First-principles data

[r²SCAN+rVV10] C9H14BrNO in Cc: energy above hull = 224 meV/atom, cohesive energy = 4.41 eV/atom, density = 1.76 g/cm³